the aqueous reaction H2O + H12N4O2Si4 (SMILES O[Si]1(O)N[SiH2]N[SiH2]N[SiH2]N1) → Si(OH)3(NHSiH2NHSiH2NHSiH2NH2) (1 M in pure H2O, no dissociation, no explicit solvent waters) was studied in LC-ωPBE-D3(BJ)/SMD//B3LYP-D4 (remark: checked against only a few measurements), where its reaction Gibbs energy ΔrG at 25 °C equals -12.3 kJ/mol. HCl + Al(OH)2(NHAl(OH)2(H2O))(H2O) → Al(OH)2(NH2)(H2O) + AlCl(OH)2(H2O) in aqueous solution (1 M in pure H2O, no dissociation, no explicit solvent waters) was studied in ωB97M-V/C-PCM//B3LYP-D4 (remark: checked against only a few measurements), where its reaction Gibbs energy ΔrG at 25 °C equals -64.3 kJ/mol. Within PBE0-D3(BJ)/SMD//B3LYP-D4, the aqueous reaction HF + Si(OH)(PH2)(SiH3)2 → SiF(OH)(PH2)(SiH3) + SiH4 (undissociated molecules at 1 mol/L in pure water, no explicit solvent) (remark: checked against only a few measurements; the continuum hydrates HF too weakly) is found to have a reaction Gibbs energy ΔrG at 25 °C of -117.3 kJ/mol. the aqueous reaction H2O2 + SiH(SiH3)2(OSiH3) → H2O + SiH(SiH3)(OSiH3)2 (undissociated molecules at 1 mol/L in pure water, no explicit solvent) was studied in LC-ωPBE-D3(BJ)/SMD//B3LYP-D4 (remark: checked against only a few measurements), where its reaction Gibbs energy ΔrG at 25 °C equals -516.8 kJ/mol. HF + P(O)(OH)2(OB(OH)2) → H3PO4 + BF(OH)2 (in water) (1 M in pure H2O, no dissociation, no explicit solvent waters) was studied in LC-ωPBE-D3(BJ)/SMD//B3LYP-D4 (remark: ωB97M-V favors borates' fluorination far too much, to judge by measurements; the continuum hydrates HF too weakly), where its reaction Gibbs energy ΔrG at 25 °C equals -30.9 kJ/mol. the conversion of H2O2 and GeH2(OH)(GeH3) to H2O and GeH(OH)2(GeH3) in an aqueous medium (1 M in pure H2O, no dissociation, no explicit solvent waters) was studied in PBE0-D3(BJ)/SMD//B3LYP-D4 (remark: checked against only a few measurements), where its reaction Gibbs energy ΔrG at 25 °C equals -373.4 kJ/mol. the aqueous reaction H2O + GeH(GeH3)2(SiH3) → GeH4 + GeH(OH)(GeH3)(SiH3) (undissociated molecules at 1 mol/L in pure water, no explicit solvent) was studied in r2SCAN-D4/SMD//B3LYP-D4 (remark: checked against only a few measurements), where its reaction Gibbs energy ΔrG at 25 °C equals 18.9 kJ/mol. the aqueous reaction H2O + Si(OH)3(OSiF2(OSi(OH)3)) → Si(OH)4 + Si(OH)3(OSiF2(OH)) (1 M in pure H2O, no dissociation, no explicit solvent waters) was studied in ωB97M-V/C-PCM//B3LYP-D4 (remark: checked against only a few measurements), where its reaction Gibbs energy ΔrG at 25 °C equals 6.7 kJ/mol. CH3COOH + SiF2(OSiH3)2 → SiF2(OSiH3)(OC(O)(CH3)) + SiH3(OH) in water (1 M in pure H2O, no dissociation, no explicit solvent waters) was studied in ωB97M-V/C-PCM//B3LYP-D4 (remark: checked against only a few measurements), where its reaction Gibbs energy ΔrG at 25 °C equals 40.5 kJ/mol. Within DLPNO-CCSD(T)/CBS//B3LYP-D4 plus ωB97M-V/SMD solvation, H2O2 + Si(OH)3(OSi(OH)3) → Si(OH)3(OOH) + Si(OH)4 (in water) (1 M in pure H2O, no dissociation, no explicit solvent waters) (remark: checked against only a few measurements) is found to have a reaction Gibbs energy ΔrG at 25 °C of 24.5 kJ/mol. Within DLPNO-CCSD(T)/CBS//B3LYP-D4 plus ωB97M-V/SMD solvation, the aqueous reaction CH3COOH + Si(CH3)(OSiH3)3 → Si(CH3)(OSiH3)2(OC(O)(CH3)) + SiH3(OH) (undissociated molecules at 1 mol/L in pure water, no explicit solvent) (remark: checked against only a few measurements) is found to have a reaction Gibbs energy ΔrG at 25 °C of 24.8 kJ/mol. Within DLPNO-CCSD(T)/CBS//B3LYP-D4 plus ωB97M-V/SMD solvation, HF + Sn(OH)2(CH3)(OSn(OH)2(CH3)) → SnF(OH)2(CH3) + Sn(OH)3(CH3) (in water) (1 M in pure H2O, no dissociation, no explicit solvent waters) (remark: checked against only a few measurements; the continuum hydrates HF too weakly) is found to have a reaction Gibbs energy ΔrG at 25 °C of -39.0 kJ/mol. Within ωB97M-V/SMD//B3LYP-D4, the aqueous reaction CH3COOH + Zn(OH)(OZn(OH)(H2O)2)(H2O)2 → Zn(OH)(OC(O)(CH3))(H2O)2 + Zn(OH)2(H2O)2 (1 M in pure H2O, no dissociation, no explicit solvent waters) (remark: checked against only a few measurements) is found to have a reaction Gibbs energy ΔrG at 25 °C of 11.5 kJ/mol and an Eel(products) − Eel(reactants) of 31.4 kJ/mol. the aqueous reaction HOOCCOOH + Zn(OH)(OIn(OH)2(H2O))(H2O)2 → In(OH)2(OC(O)(C(O)(OH)))(H2O) + Zn(OH)2(H2O)2 (undissociated molecules at 1 mol/L in pure water, no explicit solvent) was studied in r2SCAN-D4/SMD//B3LYP-D4 (remark: checked against only a few measurements), where its reaction Gibbs energy ΔrG at 25 °C equals 21.3 kJ/mol. Within DLPNO-CCSD(T)/CBS//B3LYP-D4 plus ωB97M-V/SMD solvation, the conversion of NH3 and SiH2(SiH3)2 to SiH(NH2)(SiH3)2 and H2 in an aqueous medium (1 M in pure H2O, no dissociation, no explicit solvent waters) (remark: checked against only a few measurements) is found to have a reaction Gibbs energy ΔrG at 25 °C of -4.2 kJ/mol. Within ωB97M-V/C-PCM//B3LYP-D4, the conversion of SiCl4 and H2O to HCl and SiCl3(OH) in an aqueous medium (1 M in pure H2O, no dissociation, no explicit solvent waters) (remark: checked against only a few measurements) is found to have a reaction Gibbs energy ΔrG at 25 °C of -31.6 kJ/mol. Within LC-ωPBE-D3(BJ)/SMD//B3LYP-D4, the aqueous reaction HCl + SiH2(SiH3)2 → H2 + SiHCl(SiH3)2 (undissociated molecules at 1 mol/L in pure water, no explicit solvent) (remark: checked against only a few measurements) is found to have a reaction Gibbs energy ΔrG at 25 °C of -55.1 kJ/mol. HCl + Si(NH2)3(N(SiH3)2) → SiCl(NH2)3 + SiH3(NHSiH3) (in water) (1 M in pure H2O, no dissociation, no explicit solvent waters) was studied in ωB97M-V/C-PCM//B3LYP-D4 (remark: checked against only a few measurements), where its reaction Gibbs energy ΔrG at 25 °C equals -42.6 kJ/mol. the solution-phase process H2O + [BF3(OH)]⁻ → HF + [BF2(OH)2]⁻ (solvent: water) (1 M in pure H2O, no dissociation, no explicit solvent waters) was studied in r2SCAN-D4/SMD//B3LYP-D4 (remark: ωB97M-V favors borates' fluorination far too much, to judge by measurements; the continuum hydrates HF too weakly), where its reaction Gibbs energy ΔrG at 25 °C equals 53.7 kJ/mol. Within PBE0-D3(BJ)/SMD//B3LYP-D4, the aqueous reaction H3PO4 + Ti(OH)3(OSi(OH)3) → Si(OH)3(OP(O)(OH)2) + Ti(OH)4 (1 M in pure H2O, no dissociation, no explicit solvent waters) (remark: checked against only a few measurements) is found to have a reaction Gibbs energy ΔrG at 25 °C of 12.1 kJ/mol. Within ωB97M-V/C-PCM//B3LYP-D4, the conversion of H2O and Ge(GeH3)(OGeH3)3 to GeH4 and Ge(OH)(OGeH3)3 in an aqueous medium (1 M in pure H2O, no dissociation, no explicit solvent waters) (remark: checked against only a few measurements) is found to have a reaction Gibbs energy ΔrG at 25 °C of -12.9 kJ/mol. Within PBE0-D3(BJ)/SMD//B3LYP-D4, the solution-phase reaction Si(OH)(NH2)3 + H3PO4 → NH3 + Si(OH)(NH2)2(OP(O)(OH)2) with water as the solvent (1 M in pure H2O, no dissociation, no explicit solvent waters) (remark: checked against only a few measurements) is found to have a reaction Gibbs energy ΔrG at 25 °C of -76.4 kJ/mol. Within LC-ωPBE-D3(BJ)/SMD//B3LYP-D4, the aqueous reaction NH3 + Si(OH)3(OSiH3) → Si(OH)3(NH2) + SiH3(OH) (undissociated molecules at 1 mol/L in pure water, no explicit solvent) (remark: checked against only a few measurements) is found to have a reaction Gibbs energy ΔrG at 25 °C of 47.7 kJ/mol. Within PBE0-D3(BJ)/SMD//B3LYP-D4, the conversion of HF and GeH(OH)(GeH3)2 to GeH4 and GeHF(OH)(GeH3) in an aqueous medium (1 M in pure H2O, no dissociation, no explicit solvent waters) (remark: checked against only a few measurements; the continuum hydrates HF too weakly) is found to have a reaction Gibbs energy ΔrG at 25 °C of -35.5 kJ/mol.